Simulation summary

Zr$_3$Sn (Cmcm, #63) by r²SCAN => absorptive part of the interband relative permittivity at 0.5 eV 71, absorptive part of the interband relative permittivity at 0.75 eV 52, absorptive part of the interband relative permittivity at 1 eV 39, absorptive part of the interband relative permittivity at 1.25 eV 27, absorptive part of the interband relative permittivity at 1.5 eV 23, absorptive part of the interband relative permittivity at 2 eV 21
AgZn$_7$Ga$_4$ (P$\bar{3}$m1, #164) by r²SCAN => absorptive part of the interband relative permittivity at 0.5 eV 157, absorptive part of the interband relative permittivity at 0.75 eV 117, absorptive part of the interband relative permittivity at 1 eV 65, absorptive part of the interband relative permittivity at 1.25 eV 36, absorptive part of the interband relative permittivity at 1.5 eV 34, absorptive part of the interband relative permittivity at 2 eV 22